{"formula": "hcp rubidium", "sg": "P63/mmc, hexagonal", "xc": "LDA (VWN)", "remark": "doubtful: it includes the strain energy of another functional's geometry", "ΔE vs. BCC [meV atom⁻¹]": 4.17}
{"formula": "cubic palladium", "sg": "Fm-3m, cubic", "xc": "RPA@r²SCAN", "ΔE vs. BCC [meV atom⁻¹]": -16.73}